compound; symmetry; system; functional; remark; formation energy [eV]
Ta2NbW5 intermetallic; Pmm2; W_Ta (q = 0) defect (12-fold site), 32-atom cell, from the pure elements; PET-MAD-S 1.6 (machine-learned potential); -; 0.03
Zr4InN3; P63/mmc; neutral N vacancy (site 1 of 2), 48-atom cell, from the pure elements; r2SCAN; -; 3.79
magnesium nickel boride Mg2Ni3B; R-3m; Mg_Ni (q = 0) defect, 24-atom cell, from the pure elements; r2SCAN; -; 1.41
Ta2W3 intermetallic; R-3m; V_W (q = 0) defect (next to 4 Ta and 4 W), 35-atom cell, Ta-rich; r2SCAN+SOC; -; 4.18
calcium indium nitride Ca3InN3; Cmcm; V_Ca (q = 0) defect (site 2 of 2), 28-atom cell, from the pure elements; HSE06; doubtful: it includes the strain energy of another functional's geometry; 6.40
MgPtPdAg intermetallic; Pmmm; V_Ag (q = 0) defect, 32-atom cell, from the pure elements; SOGGA11; doubtful: it includes the strain energy of another functional's geometry; 1.24
In8PAs6Sb; Fmm2; Li_i (q = 0) defect, 32-atom cell, from the pure elements; HSE06; doubtful: it includes the strain energy of another functional's geometry; 0.09
Ru8GeSi7; P4/mmm; V_Si (q = 0) defect (site 5 of 5), 32-atom cell, from the pure elements; MS-B86bl; doubtful: it includes the strain energy of another functional's geometry; 1.67
lanthanum zinc telluride La5Zn2Te; I4/mcm; Zn_Te (q = 0) defect, 32-atom cell, from the pure elements; HSE06; doubtful: it includes the strain energy of another functional's geometry; 2.92
Pb7S5SeTe; Imm2; V_Pb (q = 0) defect (site 2 of 7), 28-atom cell, from the pure elements; HSE06; doubtful: it includes the strain energy of another functional's geometry; 2.45
Ba2IrPtGe; P4/nmm; neutral Ir vacancy, 30-atom cell, from the pure elements; HSE06; doubtful: it includes the strain energy of another functional's geometry; 1.48
AlSbSe4; C2/m; V_Al (q = 0) defect, 36-atom cell, from the pure elements; r2SCAN+D3(BJ)-ATM; doubtful: it includes the strain energy of another functional's geometry; 3.42
cesium calcium cadmium sulfide Cs2CaCd2S4; C2/m; V_Cd (q = 0) defect, 36-atom cell, from the pure elements; HSE06; doubtful: it includes the strain energy of another functional's geometry; 4.18
Ba2SrPd9 intermetallic; C2/m; Ba_i (q = 0) defect, 36-atom cell, from the pure elements; r2SCAN+SOC; doubtful: it includes the strain energy of another functional's geometry; 1.75
HfPd6In intermetallic; P4/mmm; V_In (q = 0) defect, 32-atom cell, from the pure elements; PBEsol+SOC; -; 3.73
Hf6IrSb2; P31m; neutral Hf vacancy (14-fold site), 27-atom cell, from the pure elements; HSE06; doubtful: it includes the strain energy of another functional's geometry; 2.97
magnesium zinc oxide MgZnO2; P63mc; V_Zn (q = 0) defect, 32-atom cell, from the pure elements; HSE06; doubtful: it includes the strain energy of another functional's geometry; 6.72
Rh4Cu5; I4/mmm; neutral Cu vacancy (next to 4 Cu and 8 Rh), 27-atom cell, Rh-rich; PBEsol; -; 1.64
NbCuAl2 intermetallic; P4/mmm; N_i (q = 0) defect, 32-atom cell, from the pure elements; r2SCAN; -; 0.20
Mg2Al2Se3Te2; P-3m1; Xe_i (q = 0) defect, 63-atom cell, from the pure elements; PET-OMat-S (machine-learned potential); doubtful: it includes the strain energy of another functional's geometry; 3.81
BaCaAu10 intermetallic; Pmmm; V_Au (q = 0) defect (site 2 of 5), 24-atom cell, from the pure elements; HSE06; doubtful: it includes the strain energy of another functional's geometry; 0.83
InSb5Te9; P3m1; neutral Te vacancy (site 3 of 9), 45-atom cell, from the pure elements; r2SCAN; doubtful: it includes the strain energy of another functional's geometry; 1.54
Sc6NiGa2; P-62m; neutral Ni-on-Sc antisite (13-fold site), 27-atom cell, from the pure elements; PET-OMat-S (machine-learned potential); -; 0.47
ScTi2Al4 intermetallic; I4/mmm; Sc_i (q = 0) defect, 28-atom cell, from the pure elements; LDA; doubtful: it includes the strain energy of another functional's geometry; 1.35